First-principles data

BaEuAg2Cu2Ge4 (C222) (+1% uniaxial strain along [001]) was studied in DFT (PBEsol), where its net moment equals 0.68 μB per atom. Ag1 Br3 (R3̄m) was studied in GFN1-xTB (tight binding), where its computed smallest direct gap equals 1.344 eV. Mn3 N2 (I4/mmm) was studied in DFT (PBEsol) (remark: not the ground state), where its net moment equals 1.30 μB per atom. Within HSE06+D3, C₂₂H₁₆N₂ (P2₁/c) (P = 2 GPa) is found to have a longest distance from N to its first shell of neighbours of 1.338 Å and a change in volume of -12.33 %. Ga2 S2 Te1 (R3̄m) (-2% isotropic strain within the (0001) plane) was studied in HSE06+D3(BJ), where its density of states within about 0.2 eV of the Fermi level equals 0.175 states/eV per atom. Ag1 Ni1 S2 (P6₃/mmc) (+1.5% isotropic strain within the (0001) plane) was studied in PET-OMat-S (machine-learned potential), where its volume equals 18.3 Å³ per atom. ZrTaPt8 (Cmmm) was studied in rMS-RPBEl, where its computed band gap equals 0.00 eV. Si2H2Cl4 (P21/c) (at 3 GPa) was studied in SevenNet-0+D3(BJ) (machine-learned potential) (remark: without LO-TO splitting), where its top optical phonon equals 2120 cm⁻¹. Within optPBE-vdW, C1 S2 (C2/c) is found to have a volume of 28.0 Å³ per atom. Al1 Ga1 S1 Se1 Te1 (P1) (-1.5% isotropic strain within the (100) plane) was studied in PBEsol+SOC, where its hole mass (harmonic mean over directions) equals 0.427 m_e. C6H8As2 (P21/c) (at 4 GPa) was studied in DFT (r2SCAN), where its mean electron mass equals 0.40 electron masses. Within hybrid DFT (HSE06), Ga2 O5 Si1 (Pnma) (P = 9 GPa) is found to have a computed band gap of 5.83 eV.